Simulation summary

At the GGA-PBEsol level, MgNi₅Sn [P4/mmm] shows a volume of 13 Å³ per atom.
At the GGA-PBEsol level, Ru2Ta2C3 [C2/m] shows a bulk modulus of 258 GPa.
At the GGA-PBEsol level, PbBiSbB₂O₇ [R3] shows a mean electron effective mass of 0.57 electron masses.
At the r²SCAN level, BaLuTe2F [P4/mmm] shows a bulk modulus of 51 GPa.
According to GGA-PBEsol, ordered Cu₃Si₀.₅Ge₀.₅ [Pmm2] ([100] axis strained uniaxially by -1%) has a density of states within about 0.2 eV of the Fermi level of 0.272 states/eV per atom, an energy relative to the unstrained cell of 0.677 meV/atom and a uniaxial stress, positive in tension of -1.705 GPa.
According to r2SCAN+D4, C₂N₂S [Cmce] has a formation energy of 0.6 eV per atom.
As measured, unstrained MnB2 (P6/mmm) has a saturation moment per atom of 0.19 μB (per Mn atom, corrected for Mn3B4 impurity). At the r²SCAN level, manganese diboride [P6/mmm] (same cell size and shape as NbB₂) shows a net magnetic moment of 1.1 μB per atom.
At the GGA-PBEsol level, ScInAl2N4 [Cmmm] (at 6 GPa) shows a computed smallest direct gap of 2.674 eV.
At the r²SCAN level, CuInSn₂O₆ [R3] shows a lattice constant a of 5.405 Å, a lattice constant c of 14.73 Å, a density of 6.840 g/cm³, a mean distance to the nearest neighbour of 2.047 Å, a shortest distance from In to its first shell of neighbours of 2.139 Å and a longest distance from In to its first shell of neighbours of 2.282 Å.
According to AM05, platinum monobismuthide [P6₃/mmc] (same cell size and shape as PtSb) (remark: doubtful) has a mean Fermi velocity of 8.876 10⁵ m/s.
At the GGA-PBEsol level, ZnCd4Se2Te3 [Cm] (on the lattice of ZnHg4Se2Te3) (remark: doubtful: the gap is so narrow that the bands may be inverted) shows a mean electron effective mass of 0.05 electron masses.
According to HSE06, Li₂PbGeSe₄ [I-42m] has a computed band gap of 2.4 eV.
According to PBEsol+DMFT, MgVS₂ [C2/m] has a computed band gap of 1.9 eV.
According to MACE-MPA-0 (machine-learned potential), MgZrSi₂O₇ [C2] has a lowest optical phonon at the zone centre (negative if imaginary) of 101.2 cm⁻¹.
At the r²SCAN level, ScAsS4 [I-4] (remark: without LO-TO splitting) shows a highest zone-center phonon frequency of 408 cm⁻¹.
According to HLE16, ordered Cd₀.₂Mg₀.₂Zn₀.₆O [P1] has a computed band gap of 2.8 eV.